Computed values

[DFT-r2SCAN] Mg3Al4Hf(HPO4)4(PO4)4·8H2O (P1): shear modulus = 30 GPa, Young's modulus (Y) = 73 GPa